Calculated properties

With r2SCAN+rVV10, we obtain for P6/mmm ScB2(11-20) on Cmc21 Y3GaO6(110) (remark: this method failed a lab check: work of separation) an ideal work of separation (W_sep) of 2.71 J/m².
Calculations on hexagonal ytterbium disilicide (112̄1) deposited on orthorhombic chromium tetraboride (100) with r2SCAN+rVV10 yield an ideal work of separation (W_sep) of 3.96 J/m², a shortest film–substrate distance of 2.16 Å and a contact potential difference of 0.354 eV.
With DFT-r2SCAN, we obtain for YCu₂Ge₂ (I4/mmm) a bulk modulus K of 111 GPa.
Calculations on ThSe₃ (2L) with r2SCAN+rVV10 yield a kn of 41.9 GPa/nm, an interlayer sliding stiffness of 15.2 GPa/nm and an interlayer gap between outermost atomic planes of 3.00 Å.